Calculations on Ba2Cu3O5 in Cmmm with SevenNet-0 (machine-learned potential) yield a V/N of 15 Å^3/atom.
With PBEsol, we obtain for the neutral Sc self-interstitial (Sc(i)) in Sc4GeSe3 in No. 139 (periodic cell with 32 atoms) an electronic density of states near the Fermi level (within about 0.4 eV) of 0.459 states/eV per atom.